DFT-LDA predicts that Si$_4$Se$_3$S (space group C2) (remark: doubtful: it relaxed to a cell whose proportions differ from the given one's by over 8%) has an energy of mixing from SiS and SiSe in the C2/m structure of 1.418 meV/atom.